{"compound": "ZnCuLiTe₂", "space_group": "P3m1, #156", "method": "hybrid DFT (HSE06)", "magnetic moment per atom [μB per atom]": 0.00}
{"compound": "BiPd₅S₂", "space_group": "I4/mmm, #139", "method": "r2SCAN+rVV10", "G-modulus [GPa]": 19, "Young's modulus E [GPa]": 51}
{"compound": "Sr₂B₂N₃I", "space_group": "P2₁, #4", "method": "a learned potential, on slabs that it relaxed and DFT didn't", "⟨γ⟩_Wulff (MLIP-relaxed slabs, not DFT-relaxed) [J/m²]": 0.53, "area fraction of the dominant facet family in the Wulff shape (MLIP-relaxed slabs, no DFT relaxation) [%]": 38, "flatness of the equilibrium crystal shape from slabs relaxed with a machine-learning potential rather than DFT": 1.89, "elongation of the Wulff construction from slabs optimized with a machine learning interatomic potential but not with DFT": 1.22, "equilibrium morphology sphericity (slabs optimised by ML potential, not by DFT)": 0.82}
{"compound": "Ac₁₁RaSb₄Te₈", "space_group": "P3̄m1, #164", "method": "r2SCAN+rVV10", "magnetic moment per atom [μB per atom]": 0.00}
{"compound": "PdBa₄Se₅", "space_group": "I4/m, #87", "method": "hybrid DFT (HSE06)", "remark": "the magnetic order is undecided", "magnetic moment per atom [μB per atom]": 0.00}
{"compound": "MoLa₆O₁₂", "space_group": "R3̄, #148", "method": "DFT (r2SCAN)", "theoretical direct band gap [eV]": 2.79}
{"compound": "Al₄CuNiNa₂Si₂", "space_group": "I4/mmm, #139", "method": "DFT (r2SCAN)", "E_form [eV per atom]": -0.19}
{"compound": "Zr3Ti6SbO20", "space_group": "P1", "system": "neutral Ti vacancy, Ti-rich", "method": "DFT (r2SCAN)", "ΔE_f [eV]": 8.41}
{"compound": "Hf₂Sb", "space_group": "C2/m, #12", "method": "DFT (r2SCAN)", "volume per atom [Å^3/atom]": 22.4}
{"compound": "PaCuSi", "space_group": "P63/mmc", "system": "(0001) surface", "method": "DFT (r2SCAN)", "surface energy [J/m²]": 2.11}
{"compound": "Mo₃P₄O₁₄", "space_group": "P1, #1", "method": "r2SCAN+U", "E_form [eV per atom]": -2.25}
{"compound": "ordered Na₀.₅Li₀.₅BiSe₂", "space_group": "P2/m, #10", "method": "r2SCAN+rVV10", "volume per atom [Å^3/atom]": 25.2}
{"compound": "Zn₄PSeSCl", "space_group": "Pc, #7", "method": "hybrid DFT (HSE06)", "magnetic moment per atom [μB per atom]": 0.00}
{"compound": "Zn₄Sb₂O₉", "space_group": "P3̄c1, #165", "method": "DFT (r2SCAN)", "volume per atom [Å^3/atom]": 10.9}
{"compound": "Cs6W2O9", "space_group": "I4/m", "method": "hybrid DFT (HSE06)", "theoretical direct band gap [eV]": 3.26}
{"compound": "bismuth oxyselenide", "space_group": "I4/mmm, #139", "method": "DD-r2SCANH with spin-orbit coupling", "theoretical bandgap energy [eV]": 0.96}
{"compound": "Mg₄Ba₃Si₄", "space_group": "Immm, #71", "method": "DFT (r2SCAN)", "volume per atom [Å^3/atom]": 26.0}
{"compound": "Bi₆Sr₄O₁₉", "space_group": "I23, #197", "method": "r2SCAN+rVV10", "volume per atom [Å^3/atom]": 15.4}
{"compound": "BiHf16Ti5O44", "space_group": "P1", "method": "DFT (r2SCAN)", "volume per atom [Å^3/atom]": 11.1}
{"compound": "SnPbGa₁₅Sb₁₅", "space_group": "R3m, #160", "system": "(101̄1)-oriented surface", "method": "r2SCAN+rVV10", "surface energy [J/m²]": 0.67}
{"compound": "Al₂La₉BaN₈", "space_group": "P4mm, #99", "method": "DFT (PBEsol)", "E_form [eV per atom]": -1.16}
{"compound": "WNaCsOF₆", "space_group": "Cmc2₁, #36", "method": "DFT (r2SCAN)", "E_form [eV per atom]": -3.00}
{"compound": "Ga₄Ba₁₀O", "space_group": "I222, #23", "method": "r2SCAN+rVV10", "density [g/cc]": 4.67, "energy above the lowest-energy combination of other phases [meV per atom]": 107, "cohesive energy [eV per atom]": 3.03, "DOS(E_F) [per eV per atom]": 0.55}
{"compound": "ThMnBi₂₁Pb₅Te₂₀Se₄S₄", "space_group": "Cm, #8", "method": "r2SCAN+rVV10", "E_form [eV per atom]": -0.39}
{"compound": "La₃Sb₂Se₃", "space_group": "P4/nmm, #129", "system": "spin-restricted", "method": "DFT (r2SCAN)", "theoretical bandgap energy [eV]": 0.00}
{"compound": "Zr₃N₂Cl₂", "space_group": "P6₃/mmc, #194", "system": "(0001)-oriented surface", "method": "DFT (r2SCAN)", "work function Φ [eV]": 3.78}
{"compound": "CdCu₄Tb", "space_group": "F4̄3m, #216", "system": "(110)-oriented surface", "method": "DFT (r2SCAN)", "surface energy [J/m²]": 1.58}
{"compound": "Cu₂La₂SrO₆", "space_group": "I4/mmm, #139", "method": "DFT (r2SCAN)", "volume per atom [Å^3/atom]": 13.3}
{"compound": "TaS2Cl2", "space_group": "P-1", "method": "hybrid DFT (HSE06)", "theoretical bandgap energy [eV]": 2.50}
{"compound": "ordered Hg₀.₂₅Cd₀.₅Zn₀.₂₅O", "space_group": "Pc, #7", "method": "DFT (r2SCAN)", "density [g/cc]": 7.51, "energy above the lowest-energy combination of other phases [meV per atom]": 97, "cohesive energy [eV per atom]": 2.98}
{"compound": "MoW₂Ta", "space_group": "Pmma, #51", "system": "(001)-oriented surface", "method": "DFT (r2SCAN)", "surface energy [J/m²]": 3.09}
{"compound": "beryllium telluride", "space_group": "F4̄3m, #216", "method": "r2SCAN+rVV10", "Wulff-shape surface energy Σγ_hkl A_hkl/ΣA_hkl [J/m²]": 0.59, "equilibrium morphology flatness": 1, "crystal elongation from the Wulff construction": 1, "sphericity of the Wulff shape": 0.90, "E_form (5 nm NP) [eV per atom]": -0.352}